Computed values

Formula  Case  Method  Remark  Result
a-InGaZnO₄ at a low density of 4.75 g/cm³  O atom (bonded to 2 In and 2 Zn; 3.75 Å from the defect) at interstitial H (charge -1; as a hydroxyl; nearest metals Ga at 2.4 Å, Zn at 2.6 Å, In at 2.8 Å, Zn at 3.3 Å and Zn at 3.4 Å)  HSE06 on r2SCAN geometries  such values missed their lab check; a learned potential made the glass; metals trap two of the electrons, and in HSE06 such forms are almost never as stable as charge +1; includes a lasting rearrangement of the glass  C_Q(¹⁷O) 1.61 MHz
amorphous phase of In-Ga-Zn-O with 1:3:6 cation stoichiometry  O atom (bonded to 1 In, 1 Ga and 1 Zn at 1.83 to 2.11 Å), pristine, quenched model 3  LAK on r2SCAN geometries  such values missed their lab check; a learned potential made the glass  C_Q(¹⁷O) 4.73 MHz
amorphous phase of In-Ga-Zn-O with 4:2:3 cation stoichiometry  O atom (bonded to 2 Ga and 1 Zn; 2.84 Å from the defect) at interstitial H (charge +1; as a hydroxyl; nearest metals Zn at 2.4 Å, In at 2.5 Å, Zn at 2.6 Å, In at 2.7 Å and Ga at 3.0 Å)  LAK on r2SCAN geometries  such values missed their lab check; a learned potential made the glass  C_Q(¹⁷O) 4.91 MHz
amorphous Ga-Zn oxide (Ga:Zn = 1:2)  O atom (neighbours Ga at 1.85 Å (which has 4 O), Zn at 2.02 Å (4 O), Zn at 2.03 Å (4 O), Zn at 2.20 Å (4 O); 2.89 Å from the defect) at an O vacancy (charge 0; the missing O was bonded to 2 Ga and 1 Zn; nearest metals Ga at 1.5 Å, Ga at 1.6 Å, Zn at 2.0 Å, Zn at 2.7 Å and Zn at 3.6 Å)  LAK on r2SCAN geometries  such values missed their lab check; a learned potential made the glass  C_Q(¹⁷O) 3.46 MHz; asymmetry ηQ of the quadrupole coupling tensor 0.23
amorphous In-Ga-Zn oxide (In:Ga:Zn = 1:1:4)  O atom (bonded to 1 Ga and 3 Zn; 3.57 Å from the defect) at an O vacancy (charge +2; the missing O was bonded to 1 Ga and 3 Zn; nearest metals Zn at 1.8 Å, Zn at 2.3 Å, Zn at 2.3 Å, Ga at 2.3 Å and Ga at 3.2 Å)  r²SCAN  such values missed their lab check; a learned potential made the glass; includes a lasting rearrangement of the glass  C_Q(¹⁷O) 1.12 MHz; asymmetry ηQ of the quadrupole coupling tensor 0.83
a-In-Ga-O (cation ratio In:Ga = 3:1)  O atom (bonded to 2 In and 1 Ga at 1.85 to 2.17 Å), pristine, quenched model 1  r2SCAN with semicore states  such values missed their lab check; a learned potential made the glass  C_Q(¹⁷O) 4.28 MHz
amorphous phase of In-Ga-Zn-O with 3:1:1 cation stoichiometry  O atom (bonded to 2 In and 1 Zn; 3.91 Å from the defect) at an O vacancy holding one H (charge +1; as H on metal; the missing O was bonded to 1 In and 3 Zn; nearest metals Zn at 2.0 Å, Zn at 2.1 Å, Zn at 2.4 Å, In at 2.5 Å and In at 3.0 Å)  r²SCAN  such values missed their lab check; a learned potential made the glass  C_Q(¹⁷O) 4.83 MHz; asymmetry ηQ of the quadrupole coupling tensor 0.59
amorphous phase of In-Ga-Zn-O with 1:3:2 cation stoichiometry  O atom (bonded to 1 In and 2 Ga at 1.86 to 2.22 Å), pristine, quenched model 4  r2SCAN with semicore states  such values missed their lab check; a learned potential made the glass  C_Q(¹⁷O) 5.69 MHz
amorphous phase of In-Ga-Zn-O with 2:2:1 cation stoichiometry  O atom (bonded to 1 In, 2 Ga and 1 Zn; 3.06 Å from the defect) at interstitial H (charge -1; as a hydroxyl; nearest metals Zn at 2.3 Å, Zn at 2.4 Å, Ga at 2.7 Å, Zn at 2.7 Å and Ga at 2.7 Å)  r²SCAN  such values missed their lab check; a learned potential made the glass; the structure isn't a minimum in HSE06; metals trap two of the electrons, and in HSE06 such forms are almost never as stable as charge +1  C_Q(¹⁷O) 2.76 MHz; asymmetry ηQ of the quadrupole coupling tensor 0.85
amorphous phase of In-Ga-Zn-O with 3:2:1 cation stoichiometry  O atom (bonded to 2 In, 1 Ga and 1 Zn; 3.77 Å from the defect) at an O vacancy holding one H (charge +1; as H on metal; the missing O was bonded to 2 In and 2 Ga; nearest metals Ga at 2.1 Å, In at 2.2 Å, In at 2.2 Å, Ga at 2.4 Å and In at 3.5 Å)  LAK on r2SCAN geometries  such values missed their lab check; a learned potential made the glass  C_Q(¹⁷O) 1.93 MHz
amorphous phase of In-Ga-Zn-O with 1:1:2 cation stoichiometry  O atom (bonded to 1 In, 1 Ga and 1 Zn; to 1 In, 1 Ga and 2 Zn without the defect; 2.82 Å from the defect) at an O vacancy (charge +2; the missing O was bonded to 2 In and 2 Zn; nearest metals Zn at 1.7 Å, In at 2.6 Å, Ga at 3.0 Å, Zn at 3.1 Å and Zn at 3.2 Å)  r²SCAN  such values missed their lab check; a learned potential made the glass; includes a lasting rearrangement of the glass  C_Q(¹⁷O) 3.28 MHz; asymmetry ηQ of the quadrupole coupling tensor 0.85
amorphous In-Ga-Zn oxide (In:Ga:Zn = 3:1:2)  O atom (bonded to 2 In, 1 Ga and 1 Zn at 1.88 to 2.27 Å), defect-free, quenched sample 4  HSE06 on r2SCAN geometries  such values missed their lab check; a learned potential made the glass; the sign means little, as η is near 1  C_Q(¹⁷O) -2.33 MHz
a-In-Zn-O (cation ratio In:Zn = 1:2)  O atom (bonded to 4 Zn at 1.89 to 2.03 Å), pristine, quenched model 2  r²SCAN  such values missed their lab check; a learned potential made the glass  C_Q(¹⁷O) 1.09 MHz; asymmetry ηQ of the quadrupole coupling tensor 0.48
amorphous phase of In-Ga-Zn-O with 2:1:2 cation stoichiometry  O atom (bonded to 3 In and 1 Zn; 3.04 Å from the defect) at an O vacancy holding one H (charge +1; as H on metal; the missing O was bonded to 2 Ga and 1 Zn; nearest metals Ga at 1.8 Å, Zn at 2.1 Å, Ga at 2.3 Å, Zn at 2.9 Å and In at 3.2 Å)  LAK on r2SCAN geometries  such values missed their lab check; a learned potential made the glass  C_Q(¹⁷O) 3.21 MHz
amorphous phase of In-Ga-Zn-O with 5:1:6 cation stoichiometry  O atom (bonded to 4 In; 3.49 Å from the defect) at an O vacancy (charge +2; the missing O was bonded to 3 In and 1 Zn; nearest metals In at 2.4 Å, In at 2.5 Å, Zn at 2.7 Å, In at 2.9 Å and Zn at 3.1 Å)  LAK on r2SCAN geometries  such values missed their lab check; a learned potential made the glass  C_Q(¹⁷O) 2.21 MHz
amorphous In-Zn oxide (In:Zn = 1:5)  O atom (bonded to 1 In and 3 Zn at 1.99 to 2.12 Å), defect-free, quenched sample 1  r2SCAN with semicore states  such values missed their lab check; a learned potential made the glass  C_Q(¹⁷O) -3.65 MHz
a-In-Zn-O (cation ratio In:Zn = 1:3)  O atom (bonded to 4 Zn; 3.70 Å from the defect) at an O vacancy (charge +2; the missing O was bonded to 1 In and 3 Zn; nearest metals Zn at 1.7 Å, In at 2.0 Å, Zn at 2.6 Å, Zn at 3.1 Å and Zn at 3.2 Å)  LAK on r2SCAN geometries  such values missed their lab check; a learned potential made the glass  C_Q(¹⁷O) 2.73 MHz
amorphous In-Ga-Zn oxide (In:Ga:Zn = 10:1:1)  O atom (bonded to 4 In; 3.53 Å from the defect) at interstitial H (charge +1; as a hydroxyl; nearest metals In at 2.5 Å, In at 2.6 Å, In at 2.8 Å, In at 2.9 Å and In at 2.9 Å)  HSE06 on r2SCAN geometries  such values missed their lab check; a learned potential made the glass; the structure isn't a minimum in HSE06; includes a lasting rearrangement of the glass; the sign means little, as η is near 1  C_Q(¹⁷O) -2.52 MHz
amorphous phase of In-Ga-Zn-O with 1:2:1 cation stoichiometry  O atom (bonded to 1 In, 2 Ga and 1 Zn; 2.85 Å from the defect) at interstitial H (charge -1; as a hydroxyl; nearest metals Ga at 2.4 Å, Zn at 2.5 Å, Zn at 2.5 Å, In at 2.6 Å and Ga at 2.8 Å)  r²SCAN  such values missed their lab check; a learned potential made the glass; metals trap two of the electrons, and in HSE06 such forms are almost never as stable as charge +1; the sign means little, as η is near 1  C_Q(¹⁷O) 3.66 MHz; asymmetry ηQ of the quadrupole coupling tensor 0.92
a-In-Zn-O (cation ratio In:Zn = 5:1)  O atom (bonded to 4 In at 2.17 to 2.31 Å) (the lower in coupling of 2 such), pristine, quenched model 2  r²SCAN  such values missed their lab check; a learned potential made the glass  C_Q(¹⁷O) -2.48 MHz; asymmetry ηQ of the quadrupole coupling tensor 0.33
amorphous In-Ga oxide (In:Ga = 1:2)  O atom (neighbours Ga at 1.83 Å (which has 5 O), Ga at 1.86 Å (4 O), In at 2.37 Å (3 O); 3.74 Å from the defect) at an O vacancy holding one H (charge -1; as H on metal; the missing O was bonded to 1 In and 3 Ga; nearest metals In at 2.0 Å, Ga at 2.1 Å, Ga at 2.2 Å, Ga at 2.4 Å and Ga at 3.2 Å)  HSE06 on r2SCAN geometries  such values missed their lab check; a learned potential made the glass; metals trap two of the electrons, and in HSE06 such forms are almost never as stable as charge +1  C_Q(¹⁷O) 4.23 MHz; asymmetry ηQ of the quadrupole coupling tensor 0.48
a-Ga-Zn-O (cation ratio Ga:Zn = 5:1)  O atom (bonded to 2 Ga and 1 Zn at 1.82 to 2.05 Å) (the higher in coupling of 2 such), pristine, quenched model 2  r2SCAN with semicore states  such values missed their lab check; a learned potential made the glass  C_Q(¹⁷O) 6.07 MHz
a-Ga-Zn-O (cation ratio Ga:Zn = 1:5)  O atom (neighbours Ga at 1.91 Å (which has 4 O), Zn at 1.92 Å (4 O), Zn at 1.97 Å (3 O), Zn at 2.06 Å (3 O); 2.77 Å from the defect) at an O vacancy (charge 0; the missing O was bonded to 4 Zn; nearest metals Zn at 1.6 Å, Zn at 1.7 Å, Zn at 1.7 Å, Zn at 1.9 Å and Zn at 3.7 Å)  r²SCAN  such values missed their lab check; a learned potential made the glass  C_Q(¹⁷O) -3.61 MHz; asymmetry ηQ of the quadrupole coupling tensor 0.53
am-Ga₂O₃  O atom (bonded to 3 Ga; 3.39 Å from the defect) at interstitial H (charge -1; as a hydroxyl; nearest metals Ga at 2.5 Å, Ga at 2.5 Å, Ga at 2.8 Å, Ga at 3.0 Å and Ga at 3.0 Å)  LAK on r2SCAN geometries  such values missed their lab check; a learned potential made the glass; metals trap two of the electrons, and in HSE06 such forms are almost never as stable as charge +1; includes a lasting rearrangement of the glass  C_Q(¹⁷O) 3.86 MHz